DFT results

At the r2SCAN on r2SCAN+rVV10 geometries level, a surface Zn atom (bonded to 4 O; 1.3 Å below the adsorbate-free surface's top heavy atom; one of 2 alike) beside intact adsorbed EtOH on hydroxylated wurtzite ZnO(0001), with 5.6 bridging OH per nm² (coverage 0.92 per nm²) (remark: the slab has an unscreened polarization field; at best metastable, as a reacted form is lower; a bond of the surface opens) shows a net Bader charge of the zinc atom in the ground state of 1.28 e and a Bader charge on Zn in the core-hole state, including the charge of the hole of 1.85 e.